First-principles data

According to PBEsol, ZnCdGa (#129) has a mean density of states in a window of roughly ±0.4 eV centred on EF of 0.341 states/eV per atom.